RuO(OH)(ads) → RuO(ads) + OH(ads) on Ru(0001) | harmonic transition-state theory on rev-vdW-DF2 (remark: this method missed its lab check on barriers) | log10(k1/s⁻¹), forward step, T = 200 °C: 5.4 | log10(k1/s⁻¹), forward step, T = 300 °C: 6.7 | log10(k1/s⁻¹), forward step, T = 400 °C: 7.6 | log10 of the backward rate constant in site⁻¹ s⁻¹ at 300 °C and unit coverages: 8.3
reaction cyclo[CCCHCHCHCH]* → CCHCHCHCHC* on Ru/Si-terminated CsCl-type RuSi(110) | harmonic transition-state theory on r²SCAN+rVV10//rev-vdW-DF2 (remark: the same calculation in rev-vdW-DF2 missed its lab check on barriers) | log10(k1/s⁻¹), forward step, T = 200 °C: 1.5 | log10(k1/s⁻¹), forward step, T = 300 °C: 3.5 | log10(k1/s⁻¹), forward step, T = 400 °C: 4.9 | lg(k_rev/s⁻¹) at 300 °C: 8.2
the reaction Rh(acac)(CO)2* → Rh(CO)2* + acac* on Rh(111) precovered with 1.3 acac per nm², 1.57 nm² cell, acac: acetylacetonate | harmonic transition-state theory on RPBE//rev-vdW-DF2 (remark: may be too fast, as any rise to the separated fragments isn't counted) | log10(k1/s⁻¹), forward step, T = 200 °C: 5.3 | log10(k1/s⁻¹), forward step, T = 300 °C: 6.9 | log10(k1/s⁻¹), forward step, T = 400 °C: 8.0 | common logarithm of the reaction probability per surface collision from the gas phase at 300 °C, layer blocking not included: -11.4
*SiF(CH₃)₂ → *Si(CH₃)₂ + *F over W(110) | harmonic transition-state theory on rev-vdW-DF2 (remark: this method missed its lab check on barriers) | log10(k1/s⁻¹), forward step, T = 200 °C: 8.5 | log10(k1/s⁻¹), forward step, T = 300 °C: 9.3 | log10(k1/s⁻¹), forward step, T = 400 °C: 9.8 | log10 of the backward rate constant in site⁻¹ s⁻¹ at 300 °C and unit coverages: 9.3
*SiH₂CH₃ → *CH₃ + *SiH₂ on the Si-terminated (111) facet of C54-TiSi₂ | harmonic transition-state theory on r²SCAN+rVV10//rev-vdW-DF2 (remark: the same calculation in rev-vdW-DF2 missed its lab check on barriers) | log10(k1/s⁻¹), forward step, T = 200 °C: 3.2 | log10(k1/s⁻¹), forward step, T = 300 °C: 4.9 | log10(k1/s⁻¹), forward step, T = 400 °C: 6.0 | log10 of the backward rate constant in site⁻¹ s⁻¹ at 300 °C and unit coverages: 6.8
reaction Mo(N(CH3)2)(NH3)* → Mo(HN(CH3)2)(NH2)* on Mo/N-terminated β-Mo2N(001) | harmonic transition-state theory on optB88-vdW//rev-vdW-DF2 (remark: the same calculation in rev-vdW-DF2 missed its lab check on barriers) | log10(k1/s⁻¹), forward step, T = 200 °C: -0.5 | log10(k1/s⁻¹), forward step, T = 300 °C: 2.1 | log10(k1/s⁻¹), forward step, T = 400 °C: 3.9 | lg(k_rev/s⁻¹) at 300 °C: 1.2
Al(CH₂CHCH₂)I(ads) → Al(CH₂CHCH₂)(ads) + I(ads) on NiAl(110) with mixed Al/Ni termination | harmonic transition-state theory on optB88-vdW//rev-vdW-DF2 (remark: the same calculation in rev-vdW-DF2 missed its lab check on barriers; only an estimate, as no saddle converged) | log10(k1/s⁻¹), forward step, T = 200 °C: 11.7 | log10(k1/s⁻¹), forward step, T = 300 °C: 11.9 | log10(k1/s⁻¹), forward step, T = 400 °C: 12.0 | log10 of the backward rate constant in site⁻¹ s⁻¹ at 300 °C and unit coverages: 12.0
*BCl₃ → *BCl₂ + *Cl over Ir(111) | harmonic transition-state theory on r²SCAN+rVV10//rev-vdW-DF2 (remark: the same calculation in rev-vdW-DF2 missed its lab check on barriers) | log10(k1/s⁻¹), forward step, T = 200 °C: 12.1 | log10(k1/s⁻¹), forward step, T = 300 °C: 12.2 | log10(k1/s⁻¹), forward step, T = 400 °C: 12.4 | log10 of the backward rate constant in site⁻¹ s⁻¹ at 300 °C and unit coverages: 6.3 | log10 of the reactive sticking probability at 300 °C: 0.0
the reaction MoO2Br2* → MoO2Br* + Br* on Mo(110) precovered with 3.6 Br per nm², 1.12 nm² cell | harmonic transition-state theory on RPBE//rev-vdW-DF2 (remark: the layer rearranges into a higher form than its reference, and a lower one may exist; it may split as it lands; the saddle has no imaginary mode on a rigid slab; may be too fast, as any rise to the separated fragments isn't counted) | log10(k1/s⁻¹), forward step, T = 200 °C: 10.4 | log10(k1/s⁻¹), forward step, T = 300 °C: 10.8 | log10(k1/s⁻¹), forward step, T = 400 °C: 11.0
the reaction Al(C2H5)(EtCp)* → Al(C2H5)* + (EtCp)* on Al-terminated RuAl(100) | harmonic transition-state theory on optB88-vdW//rev-vdW-DF2 (remark: the same calculation in rev-vdW-DF2 missed its lab check on barriers) | log10(k1/s⁻¹), forward step, T = 200 °C: 7.2 | log10(k1/s⁻¹), forward step, T = 300 °C: 8.4 | log10(k1/s⁻¹), forward step, T = 400 °C: 9.3 | log10 of the backward rate constant in site⁻¹ s⁻¹ at 300 °C and unit coverages: 9.5
loss of one H atom from adsorbed Mo(OH)Cl₄ to the surface, forming MoOCl₄* and H*, on Si-terminated Mo₃Si(110) | harmonic transition-state theory on optB88-vdW//rev-vdW-DF2 (remark: the same calculation in rev-vdW-DF2 missed its lab check on barriers) | log10(k1/s⁻¹), forward step, T = 200 °C: 3.6 | log10(k1/s⁻¹), forward step, T = 300 °C: 5.2 | log10(k1/s⁻¹), forward step, T = 400 °C: 6.4 | log10 of the backward rate constant in site⁻¹ s⁻¹ at 300 °C and unit coverages: 4.8
elementary step OH* → H* + O* on the Al-terminated (110) surface of γ-phase TiAl | harmonic transition-state theory on RPBE//rev-vdW-DF2 | log10(k1/s⁻¹), forward step, T = 200 °C: 7.3 | log10(k1/s⁻¹), forward step, T = 300 °C: 8.3 | log10(k1/s⁻¹), forward step, T = 400 °C: 9.0 | log10 of the backward rate constant in site⁻¹ s⁻¹ at 300 °C and unit coverages: -1.2
reaction NbH3(Cp)* → NbH3* + (Cp)* on Si-terminated NbSi2(10-12) | harmonic transition-state theory on rev-vdW-DF2 (remark: this method missed its lab check on barriers; the surface itself rearranges; only an estimate, as no saddle converged) | log10(k1/s⁻¹), forward step, T = 200 °C: -18.3 | log10(k1/s⁻¹), forward step, T = 300 °C: -12.8 | log10(k1/s⁻¹), forward step, T = 400 °C: -8.9 | log10 of the backward rate constant in site⁻¹ s⁻¹ at 300 °C and unit coverages: 0.8
the reaction Zn(C2H5)(dmap)* → Zn(C2H5)* + dmap* on Cu(111), dmap: 1-dimethylamino-2-propoxide | harmonic transition-state theory on RPBE//rev-vdW-DF2 (remark: DFT didn't follow the whole path; the reactant is unbound in this method, so this means little) | log10(k1/s⁻¹), forward step, T = 200 °C: 9.2 | log10(k1/s⁻¹), forward step, T = 300 °C: 9.8 | log10(k1/s⁻¹), forward step, T = 400 °C: 10.2
SiCl₂N(CH₃)₂(a) → N(CH₃)₂(a) + SiCl₂(a) at the Si-terminated CoSi₂(111) surface | harmonic transition-state theory on r²SCAN+rVV10//rev-vdW-DF2 (remark: the same calculation in rev-vdW-DF2 missed its lab check on barriers) | log10(k1/s⁻¹), forward step, T = 200 °C: 4.8 | log10(k1/s⁻¹), forward step, T = 300 °C: 6.3 | log10(k1/s⁻¹), forward step, T = 400 °C: 7.4 | log10 of the backward rate constant in site⁻¹ s⁻¹ at 300 °C and unit coverages: 8.2
surface reaction cyclo[C(CCH₃)CCHCHCH]* → cyclo[C(CCH₂)CCHCHCH]* + H* over the Si-terminated (111) plane of NiSi₂ | harmonic transition-state theory on RPBE//rev-vdW-DF2 | log10(k1/s⁻¹), forward step, T = 200 °C: 0.4 | log10(k1/s⁻¹), forward step, T = 300 °C: 2.5 | log10(k1/s⁻¹), forward step, T = 400 °C: 4.0 | log10 of the backward rate constant in site⁻¹ s⁻¹ at 300 °C and unit coverages: 6.5
ring opening of adsorbed cyclo[CCHCHCHCH] to adsorbed CHCHCHCHC on the mixed Al/Ir-terminated IrAl(110) surface | harmonic transition-state theory on RPBE//rev-vdW-DF2 | log10(k1/s⁻¹), forward step, T = 200 °C: 2.5 | log10(k1/s⁻¹), forward step, T = 300 °C: 4.3 | log10(k1/s⁻¹), forward step, T = 400 °C: 5.6 | lg(k_rev/s⁻¹) at 300 °C: 8.7
SiBr₂I₂(ads) → SiBrI₂(ads) + Br(ads) on Si-terminated tetragonal WSi₂(112) | harmonic transition-state theory on rev-vdW-DF2 (remark: this method missed its lab check on barriers; an adsorbate has partly split; a pose with a barely broken bond is lower) | log10(k1/s⁻¹), forward step, T = 200 °C: 10.3 | log10(k1/s⁻¹), forward step, T = 300 °C: 10.7 | log10(k1/s⁻¹), forward step, T = 400 °C: 10.9
reaction SiH3N(CH3)2* → SiH2N(CH3)2* + H* on Si-terminated ZrSi2(021) (axes c < a < b) | harmonic transition-state theory on RPBE//rev-vdW-DF2 (remark: DFT didn't follow the whole path; the reactant is unbound in this method, so this means little) | log10(k1/s⁻¹), forward step, T = 200 °C: 11.0 | log10(k1/s⁻¹), forward step, T = 300 °C: 11.4 | log10(k1/s⁻¹), forward step, T = 400 °C: 11.7
the reaction Al(N(CH3)2)2Cl* → Al(N(CH3)2)Cl* + N(CH3)2* on Al/Co-terminated CoAl(110) | harmonic transition-state theory on rev-vdW-DF2 (remark: this method missed its lab check on barriers; the barrier may be far too high, as the path may not begin at the reactant's lowest pose) | log10(k1/s⁻¹), forward step, T = 200 °C: 6.6 | log10(k1/s⁻¹), forward step, T = 300 °C: 7.6 | log10(k1/s⁻¹), forward step, T = 400 °C: 8.3 | log10 of the backward rate constant in site⁻¹ s⁻¹ at 300 °C and unit coverages: 7.0 | log10 of the reactive sticking probability at 300 °C: 0.0
MoO₂Cl₂* + SiI₃* → MoO₂Cl* + SiClI₃* step on the (112) surface of tetragonal MoSi₂ with Si termination | harmonic transition-state theory on optB88-vdW//rev-vdW-DF2 (remark: the same calculation in rev-vdW-DF2 missed its lab check on barriers; close to its periodic image, so may depend on the cell's size; only an estimate, as no saddle converged) | log10 of the forward rate constant in s⁻¹ at 200 °C, per site at unit coverages: 0.5 | log10 of the forward rate constant in s⁻¹ at 300 °C, per site at unit coverages: 2.6 | log10 of the forward rate constant in s⁻¹ at 400 °C, per site at unit coverages: 4.0
the reaction Al(CH3CH(CH2)CH3)F2* → Al(CH3CH(CH2)CH3)F* + F* on Al/Rh-terminated RhAl(110) | harmonic transition-state theory on r²SCAN+rVV10//rev-vdW-DF2 (remark: the same calculation in rev-vdW-DF2 missed its lab check on barriers) | log10(k1/s⁻¹), forward step, T = 200 °C: 6.0 | log10(k1/s⁻¹), forward step, T = 300 °C: 7.3 | log10(k1/s⁻¹), forward step, T = 400 °C: 8.2 | log10 of the backward rate constant in site⁻¹ s⁻¹ at 300 °C and unit coverages: 12.1 | log10 of the reactive sticking probability at 300 °C: 0.0
elementary step SiFN(CH₃)₂* → SiN(CH₃)₂* + F* on the Si-terminated (011) surface of PtSi (axes b < a < c) | harmonic transition-state theory on RPBE//rev-vdW-DF2 | log10(k1/s⁻¹), forward step, T = 200 °C: 4.3 | log10(k1/s⁻¹), forward step, T = 300 °C: 5.9 | log10(k1/s⁻¹), forward step, T = 400 °C: 7.0 | log10 of the backward rate constant in site⁻¹ s⁻¹ at 300 °C and unit coverages: 2.4